Computed values

r2SCAN with HSE06 band edges predicts that Mn on Al's site in Al7BN8 (Cm) (an ordered alloy, on the 4b site with 4 N neighbours at a mean 1.90 Å) (remark: a charge may not be stable; this method missed its lab check) has a highest stable charge state of 3 e. G0W0 from r2SCAN + r2SCAN relaxation energies predicts that interstitial Ni in Si2CN4 (Aea2) (remark: a lower state may be missing; less sure for a partly filled d or f shell; the host's gap may be too narrow; not converged with the cell's size; not checked against measurements) has a (0/+) charge transition level above the VBM of 3.65 eV. HSE gives Cd on Ga's site next to a vacancy of P in zinc-blende GaP (F-43m) (in its lowest form at each charge) (remark: the spin is unsure; not checked against measurements) a relaxation volume ΔV_rel of the -2 charge state, Fermi energy at the valence band edge of -13.5 Å³, a relaxation volume (charge state -2, electron reservoir at the CBM) of -7.1 Å³, a (dE_f/dε_∥)_min over orientations, (001) biaxial strain, tension positive, q = -2, E_F = E_VBM of 9 meV/%, a maximum dE_f/dε over defect orientations for biaxial tensile strain in the (001) plane, q = -2, E_F at the VBM of 236 meV/%, a strain derivative of the defect formation energy for uniaxial stress along [110] (tensile strain positive), charge state -2, E_F at the VBM, minimum over defect orientations of -25 meV/% and a strain coefficient of the formation energy (tension positive) for uniaxial loading along [110] with free lateral relaxation, most positive over orientations, charge -2, Fermi level at E_V of 131 meV/%. PBEsol on rescaled r2SCAN geometries predicts that a freestanding nanowire (growth direction [111], diameter 0.77 nm) of ScAl (No. 221) (14 atoms/cell, cell formula Al7Sc7) (remark: partly reconstructed from the ideal cut) has a highest atom-resolved magnetic moment of 0.29 μB, a minimum local magnetic moment (negative if antiparallel to the largest) of -0.25 μB and a summed site magnetic moments Σm_i per 14-atom cell of 0.13 μB. r2SCAN + transition-state theory gives interstitial hydrogen in amorphous indium silicon zinc oxide (In:Si:Zn = 3:1:2) (simulation cell of 145 atoms, sample ID 2) (remark: a learned potential made the glass; the activation energy is too high, to judge by measurements on In-Ga-Zn oxides) a log₁₀(D / cm² s⁻¹) in charge state +1 at 100 °C of -18.2, a log₁₀(D / cm² s⁻¹) in charge state +1 at 200 °C of -14.7, a log₁₀(D / cm² s⁻¹) in charge state +1 at 300 °C of -12.5 and a log₁₀(D / cm² s⁻¹) in charge state +1 at 400 °C of -11.0. rev-vdW-DF2 gives HCO adsorbed at Ru(0001) with 3.1 nm⁻² of pre-adsorbed Me-amd (1.59 nm² cell, Me-amd: N,N'-dimethylacetamidinate) (remark: this method missed its lab check on clean surfaces; an adsorbed state may be short-lived) a ΔE_f (vs. CH4(g), H2O(g), H2(g)) of 1.37 eV. r2SCAN+rVV10 predicts that a slab model of the monoclinic ZrO2 (001) surface (P21/c, free-standing, 6 cation layers) (2×1 in-plane supercell, bare slab, 1 Ta replacing Zr plus 1 N replacing O in a 54 Å² cell, dopants in the film's middle layers) (remark: not checked against measurements) has a mean effective coordination number (ECoN) of Ta of 5.8, an average nearest-neighbor bond length of Ta of 2.038 angstrom, a ⟨q_Bader⟩ of Ta of 2.86 e, a ⟨N_cat⟩ of N of 4, an average nearest-neighbor bond length of N of 2.180 angstrom and a ⟨q_Bader⟩ of N of -1.61 e. HSE predicts that the lithium-fluorine pair (Li_Ga–F_i) in wurtzite gallium nitride (total magnetic moment 1 μB for q = -2 and 0 μB for q = -3) (remark: the pair isn't bound at some charges; such values missed their lab check) has a Franck–Condon energy E_FC in final charge state -2, from the ground-state geometry of initial charge state -3 of 0.99 eV, a mean number of phonons emitted (Huang–Rhys factor) on relaxing in charge state -2 from the charge -3 geometry of 28, a ħω_eff, charge state q = -2, along the -2/-3 configuration coordinate of 32 meV, a Franck–Condon energy E_FC in final charge state -3, from the ground-state geometry of initial charge state -2 of 1.06 eV, a mean number of phonons emitted (Huang–Rhys factor) on relaxing in charge state -3 from the charge -2 geometry of 27 and a ħω_eff, charge state q = -3, along the -2/-3 configuration coordinate of 36 meV. DD-PBE0 on r2SCAN+rVV10 geometries predicts that the perovskite polymorph of KNbO3 ((110) thin film, biaxial ε = -2%, SG Amm2) (remark: not checked against measurements) has a calculated band gap of 3.5 eV. optB88-vdW//rev-vdW-DF2 gives the reaction Rh(CH2CHCH2)(CO)2* → Rh(CO)2* + CH2CHCH2* on Al/Rh-terminated RhAl(110) precovered with 5.9 CH3 per nm² (periodic surface cell of 1.01 square nanometres) (remark: the same calculation in rev-vdW-DF2 missed its lab check on clean surfaces' barriers; the barrier may be too high, as the path starts above the reactants' lowest state; the layer rearranges into a higher form than its reference, and a lower one may exist; the saddle is mainly another motion than the bond's breaking) an E_TS − E_IS, with the adsorbed reactant as initial state of 1.78 eV, a transition-state energy referenced to the vapour-phase reactant of -0.33 eV and a coverage-induced shift of the transition-state energy from its clean-surface value, both relative to the gas phase of 2.05 eV. r²SCAN gives diffusion of the N_C-V_C complex in cubic diamond (carbon) (path: the lowest for long-range travel, charge -1) (remark: a change of spin could lower the barrier; a rival form or path lies close; this method missed its lab check) a migration barrier at a hydrostatic volumetric strain of -1.5% of 6.679 eV, a migration barrier at a hydrostatic volumetric strain of +1.5% of 6.637 eV, a minimum hopping barrier among orientations at ε_biaxial = -2% in the (001) plane of 6.537 eV, a minimum hopping barrier among orientations at ε_biaxial = +2% in the (001) plane of 6.280 eV, an E_m under [110] uniaxial stress at -1% strain (most favourable orientation) of 6.538 eV and an E_m under [110] uniaxial stress at +1% strain (most favourable orientation) of 6.349 eV. RPBE//rev-vdW-DF2 gives the dissociation step Mo(NH3)(CO)5(ad) → Mo(CO)5(ad) + NH3(ad) on β-Mo2N(001) with mixed Mo/N termination (remark: only an estimate, as no saddle converged; further bonds break past the saddle) an E_TS − E_IS, with the adsorbed reactant as initial state of 0.77 eV.